Li3CuNb4O12 in P1 was studied in r2SCAN shifted to the HSE06 gap, where its refractive index at long wavelengths equals 2.29, its electronic permittivity equals 5.24, its refractive index at 589 nm equals 2.43, its birefringence at long wavelengths equals 0.137, its birefringence at 589 nm equals 0.190 and its onset of direct absorption at 1 per μm equals 2.63 eV.
orthorhombic Nd₂USe₅ in Pnma was studied in r2SCAN+rVV10 shifted to the HSE06 gap, where its refractive index at long wavelengths equals 2.89, its electronic permittivity equals 8.36, its refractive index at 589 nm equals 3.27, its birefringence at long wavelengths equals 0.169, its birefringence at 589 nm equals 0.480 and its onset of direct absorption at 1 per μm equals 1.47 eV.
Within r2SCAN+U+rVV10 shifted to the HSE06 gap, tetragonal Cs₃Mn₂Cl₇ in I4/mmm is found to have a refractive index at long wavelengths of 1.74, an electronic permittivity of 3.01, a refractive index at 589 nm of 1.76, a birefringence at long wavelengths of 0.001, a birefringence at 589 nm of 0.002 and a Abbe number of 41.
Within r2SCAN+rVV10 shifted to the HSE06 gap, monoclinic C₄H₁₄CoN₂O₆P₂ in C2/c is found to have a refractive index at long wavelengths of 1.54, an electronic permittivity of 2.37, a refractive index at 589 nm of 1.55, a birefringence at long wavelengths of 0.021, a birefringence at 589 nm of 0.022 and a Abbe number of 81.
Sr2NpVO6 in P21/c was studied in r2SCAN shifted to the HSE06 gap, where its refractive index at long wavelengths equals 2.50, its electronic permittivity equals 6.27, its refractive index at 589 nm equals 3.54, its birefringence at long wavelengths equals 0.067, its birefringence at 589 nm equals 0.311 and its onset of direct absorption at 1 per μm equals 2.00 eV.
Within r2SCAN shifted to the HSE06 gap, orthorhombic Dy₂Se₃ in Pnma is found to have a refractive index at long wavelengths of 2.87, an electronic permittivity of 8.24, a refractive index at 589 nm of 3.26, a birefringence at long wavelengths of 0.081, a birefringence at 589 nm of 0.145 and an onset of direct absorption at 1 per μm of 1.68 eV.
trigonal Cs₃SrMn₂F₉ in P-3m1 was studied in r2SCAN+U shifted to the HSE06 gap, where its refractive index at long wavelengths equals 1.54, its electronic permittivity equals 2.38, its refractive index at 589 nm equals 1.55, its birefringence at long wavelengths equals 0.000, its birefringence at 589 nm equals 0.000 and its Abbe number equals 78.
Within r2SCAN+rVV10 shifted to the HSE06 gap, cubic Ba₂AuP in Fm-3m is found to have a refractive index at long wavelengths of 3.82, an electronic permittivity of 14.6, a refractive index at 589 nm of 3.25, an onset of direct absorption at 1 per μm of 1.30 eV, a calculated onset above band gap of 0.27 eV and an onset of direct absorption at 10 per μm of 1.36 eV.
tetragonal CaMgF₄ in P4/nbm was studied in r2SCAN shifted to the HSE06 gap, where its refractive index at long wavelengths equals 1.43, its electronic permittivity equals 2.03, its refractive index at 589 nm equals 1.43, its birefringence at long wavelengths equals 0.002, its birefringence at 589 nm equals 0.002 and its Abbe number equals 110.
YbYV2O8 in I-4m2 was studied in r2SCAN shifted to the HSE06 gap, where its refractive index at long wavelengths equals 1.90, its electronic permittivity equals 3.60, its refractive index at 589 nm equals 1.92, its birefringence at long wavelengths equals 0.141, its birefringence at 589 nm equals 0.149 and its Abbe number equals 50.
orthorhombic MnCrVO₄ in Imma was studied in r2SCAN+U shifted to the HSE06 gap, where its refractive index at long wavelengths equals 2.11, its electronic permittivity equals 4.45, its refractive index at 589 nm equals 2.19, its birefringence at long wavelengths equals 0.111, its birefringence at 589 nm equals 0.185 and its Abbe number equals 13.
Within r2SCAN shifted to the HSE06 gap, Li2PdSe2 in Cmc21 is found to have a refractive index at long wavelengths of 2.81, an electronic permittivity of 7.92, a refractive index at 589 nm of 3.77, a birefringence at long wavelengths of 0.772, a birefringence at 589 nm of 1.445 and an onset of direct absorption at 1 per μm of 1.99 eV.
Ac2Pa2O7 in Fd-3m was studied in r2SCAN shifted to the HSE06 gap, where its refractive index at long wavelengths equals 2.83, its electronic permittivity equals 8.01, its refractive index at 589 nm equals 1.61, its onset of direct absorption at 1 per μm equals 1.14 eV, its calculated onset above band gap equals 0.10 eV and its onset of direct absorption at 10 per μm equals 1.27 eV.
monoclinic Bi₂MgO₅ in P2₁/c was studied in r2SCAN shifted to the HSE06 gap, where its refractive index at long wavelengths equals 2.23, its electronic permittivity equals 4.98, its refractive index at 589 nm equals 2.50, its birefringence at long wavelengths equals 0.204, its birefringence at 589 nm equals 0.380 and its onset of direct absorption at 1 per μm equals 2.28 eV.
Within r2SCAN shifted to the HSE06 gap, monoclinic AgSbO₃ in C2/m is found to have a refractive index at long wavelengths of 1.99, an electronic permittivity of 3.96, a refractive index at 589 nm of 2.06, a birefringence at long wavelengths of 0.040, a birefringence at 589 nm of 0.024 and an onset of direct absorption at 1 per μm of 2.49 eV.
LaZnPO in P4/nmm was studied in r2SCAN shifted to the HSE06 gap, where its refractive index at long wavelengths equals 2.82, its electronic permittivity equals 7.95, its refractive index at 589 nm equals 3.08, its birefringence at long wavelengths equals 0.186, its birefringence at 589 nm equals 0.276 and its onset of direct absorption at 1 per μm equals 2.65 eV.
CaNbO4 in P-1 was studied in r2SCAN shifted to the HSE06 gap, where its refractive index at long wavelengths equals 1.93, its electronic permittivity equals 3.74, its refractive index at 589 nm equals 1.98, its birefringence at long wavelengths equals 0.173, its birefringence at 589 nm equals 0.192 and its Abbe number equals 31.
trigonal YCuZnP₂ in P3m1 was studied in r2SCAN shifted to the HSE06 gap, where its refractive index at long wavelengths equals 3.73, its electronic permittivity equals 13.9, its refractive index at 589 nm equals 4.98, its birefringence at long wavelengths equals 0.133, its birefringence at 589 nm equals 0.133 and its onset of direct absorption at 1 per μm equals 1.54 eV.
Within r2SCAN shifted to the HSE06 gap, orthorhombic K₂LiAlP₂ in Ibam is found to have a refractive index at long wavelengths of 2.39, an electronic permittivity of 5.71, a refractive index at 589 nm of 2.59, a birefringence at long wavelengths of 0.082, a birefringence at 589 nm of 0.100 and a Abbe number of 8.9.
Within r2SCAN+U shifted to the HSE06 gap, orthorhombic NiCrO₄ in Cmcm is found to have a refractive index at long wavelengths of 2.32, an electronic permittivity of 5.40, a refractive index at 589 nm of 2.47, a birefringence at long wavelengths of 0.045, a birefringence at 589 nm of 0.074 and a Abbe number of 11.
C18H30F2O2P2 in P-1 was studied in r2SCAN+rVV10 shifted to the HSE06 gap, where its refractive index at long wavelengths equals 1.72, its electronic permittivity equals 2.97, its refractive index at 589 nm equals 1.76, its birefringence at long wavelengths equals 0.157, its birefringence at 589 nm equals 0.188 and its Abbe number equals 24.
Within r2SCAN shifted to the HSE06 gap, orthorhombic KSb₃O₄Br₂ in Amm2 is found to have a refractive index at long wavelengths of 2.25, an electronic permittivity of 5.07, a refractive index at 589 nm of 2.37, a birefringence at long wavelengths of 0.160, a birefringence at 589 nm of 0.183 and a Abbe number of 13.
monoclinic C₂H₂F₅N₃S in P2₁/c was studied in r2SCAN+rVV10 shifted to the HSE06 gap, where its refractive index at long wavelengths equals 1.59, its electronic permittivity equals 2.52, its refractive index at 589 nm equals 1.60, its birefringence at long wavelengths equals 0.100, its birefringence at 589 nm equals 0.106 and its Abbe number equals 49.
Rb2CrTe3O12 in R-3m was studied in r2SCAN shifted to the HSE06 gap, where its refractive index at long wavelengths equals 1.94, its electronic permittivity equals 3.75, its refractive index at 589 nm equals 2.02, its birefringence at long wavelengths equals 0.159, its birefringence at 589 nm equals 0.252 and its onset of direct absorption at 1 per μm equals 2.51 eV.